Simulation summary

rhombohedral B6O18Sr7Zr [R-3], O vacancy, site 18f at 0.01 0.74 0.8, in the growth that favours it most by r2SCAN with HSE06 band edges → formation energy with Fermi level at valence band top (charge +2) -4.40 eV, formation energy with Fermi level at valence band top (charge +1) -1.31 eV, formation energy with Fermi level at valence band top (charge 0) 2.15 eV, formation energy with Fermi level at valence band top (charge -1) 7.51 eV
triclinic C16H10Cl4O6Zn [P-1], substitutional F on the O site, site 2i at 0.03 0.97 0.68, in equilibrium with the phases into which the crystal would decompose by r2SCAN+rVV10 with HSE06 band edges (remark: further charges may be stable) → formation energy with Fermi level at valence band top (charge +1) 1.21 eV, formation energy with Fermi level at valence band top (charge 0) 2.90 eV, formation energy with Fermi level at valence band top (charge -1) 4.34 eV
Cu2HgSnS4 [I-42m], Sn vacancy, in the growth that favours it most by r2SCAN with HSE06 band edges → formation energy with Fermi level at valence band top (charge +2) 2.31 eV, formation energy with Fermi level at valence band top (charge +1) 2.61 eV, formation energy with Fermi level at valence band top (charge 0) 3.12 eV, formation energy with Fermi level at valence band top (charge -1) 3.53 eV
zinc-blende magnesium selenide, substitutional Zn on the Mg site, in the growth that favours it most by r2SCAN+rVV10 with HSE06 band edges → formation energy with Fermi level at valence band top (charge +2) 0.53 eV, formation energy with Fermi level at valence band top (charge +1) -0.04 eV, formation energy with Fermi level at valence band top (charge 0) 0.15 eV, formation energy with Fermi level at valence band top (charge -1) 4.72 eV
Li4SrP2 [R-3m], V on Li's site, site 6c at 0 0 0.14, in the growth that favours it most by r2SCAN with HSE06 band edges → formation energy with Fermi level at valence band top (charge +4) 0.19 eV, formation energy with Fermi level at valence band top (charge +3) -0.22 eV, formation energy with Fermi level at valence band top (charge +2) -0.34 eV, formation energy with Fermi level at valence band top (charge +1) 0.27 eV, formation energy with Fermi level at valence band top (charge 0) 1.54 eV, formation energy with Fermi level at valence band top (charge -1) 3.09 eV
tetragonal AcFS [P4/nmm], substitutional Br on the S site, in the growth that favours it most by r2SCAN with HSE06 band edges (remark: Its formation energy is below zero at every Fermi level, so either the crystal takes up this defect in bulk, or a competing phase that would limit it isn't listed) → formation energy with Fermi level at valence band top (charge +1) -3.04 eV, formation energy with Fermi level at valence band top (charge 0) -0.14 eV
tetragonal Cd2GeP4Si [I-4], substitutional O on the P site, in the growth that favours it most by r2SCAN with HSE06 band edges → formation energy with Fermi level at valence band top (charge +1) 1.54 eV, formation energy with Fermi level at valence band top (charge 0) 2.36 eV, formation energy with Fermi level at valence band top (charge -1) 3.30 eV
hexagonal CuLa3Se7Sn [P63], Cu vacancy, in the growth that favours it most by r2SCAN+rVV10 with HSE06 band edges (remark: further charges may be stable) → formation energy with Fermi level at valence band top (charge +1) 1.23 eV, formation energy with Fermi level at valence band top (charge 0) 1.23 eV, formation energy with Fermi level at valence band top (charge -1) 1.39 eV